MoScAgO5 [C2/m, monoclinic] by r²SCAN → magnetic moment per atom 0.00 Bohr magnetons per atom
Ga2Co3Fe3 [Amm2, orthorhombic] by r²SCAN → bulk modulus B0 166 GPa
MnAs2O6 [P-31m] by r²SCAN → average volume per atom 10.4 Å³/atom
B2TeS2 [P1] by r2SCAN+rVV10 → average volume per atom 19.2 Å³/atom
Fe14O21·3H2O [C2, monoclinic] by r2SCAN+U+rVV10 → average volume per atom 9.3 Å³/atom
Ni7B [C2/m, monoclinic] by r²SCAN (remark: the magnetic order is undecided) → magnetic moment per atom 0.38 Bohr magnetons per atom
AgCs3I2(010) [Cmcm, orthorhombic] by r²SCAN → work function φ 1.83 eV
Er2MoO5 [C2/m] by r²SCAN → modulus of rigidity (G) 77 GPa, Young's modulus (Y) 203 GPa
Mg2PbO4 [R3m, rhombohedral] by r²SCAN → bulk modulus B0 136 GPa
VMgO2(31-1) [P2/c, monoclinic] by r²SCAN → surface energy σ 1.26 J/m²
MoGaCuO5 [P-1, triclinic] by r2SCAN+rVV10 → magnetic moment per atom 0.00 Bohr magnetons per atom
GaTaC [P3m1, trigonal] by r²SCAN → D_calc 10.45 g cm⁻³, energy above the convex hull of competing phases 308 meV atom⁻¹, cohesive energy per atom 6.29 eV/atom, total DOS at the Fermi energy 0.26 per eV per atom
YAg2ScO4 [Pbcm] by r²SCAN → calculated band gap Eg 2.70 eV
Pb3CdZn2O12H6 [P21/c, monoclinic] by r2SCAN+rVV10 → ΔEf -1.20 eV/atom
Fe4VSe5 [P21/c] by r2SCAN+rVV10 → ΔEf -0.47 eV/atom
MoSn2Te5 [Cm, monoclinic] by r2SCAN+rVV10 → average volume per atom 29.9 Å³/atom
Ag2Hg2GeO5 [C2], no spin by r2SCAN+rVV10 → ΔEf -0.78 eV/atom
thiospinel CoRh2S4 [Fd-3m] by r²SCAN → ΔEf -0.62 eV/atom
Fe3CuO6 [Ia-3, cubic] by HSE → calculated direct gap Eg^dir 1.62 eV, D_calc 5.34 g cm⁻³, energy above the convex hull of competing phases 104 meV atom⁻¹
InAlSnO4 [C2/m] by r2SCAN+rVV10 → ΔEf -2.19 eV/atom
SrSbAs2 [C2/m, monoclinic] by r2SCAN+rVV10 → magnetic moment per atom 0.00 Bohr magnetons per atom
WBeN2(11-20) [R3m, rhombohedral] by r²SCAN → surface energy σ 3.14 J/m²
Nb3O(10-11) [R-3c, rhombohedral] by r²SCAN → surface energy σ 2.14 J/m²
MnCdSe2 [Pna21, orthorhombic] by r2SCAN+rVV10 → magnetic moment per atom 0.00 Bohr magnetons per atom